## SnS2 (Fd-3m)
PBEsol results
atomic volume: 23 Å3/atom